Calculated properties

We ran r2SCAN+rVV10 on Ti7C4O4 (P-3m1) and found that its highest Drude plasma frequency along any direction is 4.18 eV and its ħω_p,max − ħω_p,min is 3.76 eV.
We ran r2SCAN+rVV10 on Ba2RhH4 (#139) and found that its highest Drude plasma frequency along any direction is 3.15 eV and its ħω_p,max − ħω_p,min is 1.97 eV.